1. GeH4 adsorbed on bare monoclinic HfO2(001), coverage 0.95 per nm², reacted: split into GeH3 (on O) and H (on Hf), 1 Ge-H bond opened: rev-vdW-DF2//r²SCAN+rVV10 (remark: not checked against measurements; the surface is metastable, as it has a lower form; other products may be lower) reactive adsorption energy from the gas (negative if exothermic) -0.76 eV